Simulation summary

| Formula | Case | Functional | Remark | Stable charge across the gap of Ge [e] |
|---|---|---|---|---|
| interstitial H near the interface of GeO2 on Ge(110) | 1.8 Å into the amorphous GeO2 from interface 2, bonded to 1 O at charge +1, bonded to 1 O at charge -1 | HISS | one site in one model; shallow levels aren't counted; its depth differs with its charge | 1 |